Calculations on the (100) surface of Y3Ni2Si2 [Immm] (8.0 Å film) with r²SCAN+rVV10 yield a surface energy σ of 1.8 J/m2.

With DD-r²SCANH, we obtain for antimony incorporated on the zinc sublattice in ordered Mg₀.₅Zn₀.₅S [P4̄m2, tetragonal] (1/8 substitution) a theoretical occupied-unoccupied gap of 1.907 eV, a total spin moment per cell of 1 Bohr magnetons and a maximum site-projected spin moment of 0.322 Bohr magnetons.

With r²SCAN-L, we obtain for the neutral selenium vacancy in ordered PbS₀.₅Se₀.₂₅Te₀.₂₅ [P1̄, triclinic] (32-atom simulation cell) a theoretical maximum gap around the Fermi energy of 0.544 eV and a theoretical occupied-unoccupied gap of 0.544 eV.

With DFT-PBEsol, we obtain for the neutral gallium vacancy (site 2 of 8) in ordered GaP₀.₈₇₅As₀.₁₂₅ [P3m1, trigonal] (48-atom host supercell, chemical potentials taken from the elemental phases) (remark: doubtful) a defect formation energy of 4.2 eV.

Calculations on the (110) surface of WMoSi2 [P4mm] (13.4 Å film) with DFT-HSE06 (remark: doubtful: it includes the strain energy of another functional's geometry) yield a surface energy σ of 2.5 J/m2.

Calculations on CsTlTe [P3m1] with TASK (remark: doubtful) yield an electron effective mass m* of 1.02 mₑ.

Calculations on rhodium incorporated on the cobalt sublattice (site 5 of 5) in Ag₂Ni₃Co₅ [P3m1, trigonal] (6.67% Rh-doped) with DFT-r2SCAN yield a N(E) within ~0.4 eV of EF of 0.759 states/eV per atom, a spin polarization near EF of -64.02 %, a total spin moment per cell of 33.71 Bohr magnetons and a maximum site-projected spin moment of 2.034 Bohr magnetons.

Calculations on Au substituting for Al in NiAs-type AlP [P63/mmc] (1 in 18) with DFT-r2SCAN yield a N(E) within ~0.4 eV of EF of 0.185 states/eV per atom.

With DFT-r2SCAN, we obtain for a (101)-oriented film of BiLu₂O₂ (~7 Å thick, indexed on the ordered crystal's axes, outermost Lu replaced by La) (remark: doubtful) a workfunction of 1.8 eV.

With DFT-HSE06, we obtain for sulfur incorporated on the carbon sublattice in rock-salt TiC [Fm3̄m, cubic] (1/27 substitution) a N(E) within ~0.4 eV of EF of 0.129 states/eV per atom.

Calculations on USi₃(311) surface [Pm3̄m, cubic] (12.0 Å thick) with r²SCAN+rVV10 yield a N(E) within ~0.2 eV of EF of 1.002 states/eV per atom.

With BEEF-vdW, we obtain for N substituting for O (3-fold site) in LuBiO4 [C2/c] (1 in 16) a total spin moment per cell of 1 Bohr magnetons and a maximum site-projected spin moment of 0.581 Bohr magnetons.